First-principles data

Crystal & Space group & Case & Theory & Result & experiment \\
\hline
rhombohedral Xe & R$\bar{3}$m, no. 166 & external pressure of 4 GPa & HSE06+D3 & density ρ 5.073 g/cm³; mean distance to the closest neighbouring atom 3.932 Å; smallest separation between any xenon atom and another atom 3.932 Å & Xe (ccp, Fm-3m) at ambient pressure: density 3.66 g/cm³ (58 K) \\
triclinic C$_{4}$N$_{5}$S$_{3}$ & P$\bar{1}$, no. 2 & external pressure of 1 GPa & r²SCAN+D3(BJ) & DOS within ~0.4 eV of E$_{F}$ 0.171 states/eV per atom & - \\
tetragonal Nb$_{2}$AuAl & I4/mmm, no. 139 & - & rSCAN & DOS within ~0.2 eV of E$_{F}$ 0.698 states/eV per atom; average v$_{F}$ 4.226 10⁵ m/s & - \\
orthorhombic Fe$_{2}$PtNi$_{9}$ & Cmmm, no. 65 & under uniaxial strain of +1.5% in the [001] direction & EAM (force field) & energy difference ΔE with respect to the unstrained lattice 0.870 meV/atom; σ (uniaxial, tension positive) 1.717 GPa & - \\